[r²SCAN] HgSe6Zn5 (Pm), under biaxial strain of -1% in the (001) plane: harmonic average of the effective mass of holes over crystal directions = 0.281 m_0, strain energy = 1.921 meV atom⁻¹, half-trace of the in-plane stress tensor (compression negative) = -1.237 GPa
[PBEsol] PZT 50/50 (P4/mmm): harmonic average of the effective mass of holes over crystal directions = 0.433 m_0
[r²SCAN] Ca4O8PbSn (P2/m) (remark: doubtful): harmonic average of the effective mass of holes over crystal directions = 2.056 m_0
[RPBE] LaO6RuSr2 (R-3) (remark: not the ground state): harmonic average of the effective mass of holes over crystal directions = 3.954 m_0, largest on-site spin moment = 1.946 μ_B
[PBE] Li2MoO6Sn (R-3): harmonic average of the effective mass of holes over crystal directions = 1.773 m_0
[PBEsol] HfGeO4 (I41/a), +1.5% biaxial strain in the (001) plane (remark: doubtful): harmonic average of the effective mass of holes over crystal directions = 0.879 m_0, strain energy = 6.603 meV atom⁻¹
[rev-vdW-DF2] half-Heusler NiSbSc (remark: doubtful: the gap is so narrow that the bands may be inverted): harmonic average of the effective mass of holes over crystal directions = 0.347 m_0
[PBE] Mg2Se3TeZn2 (Cm): harmonic average of the effective mass of holes over crystal directions = 0.334 m_0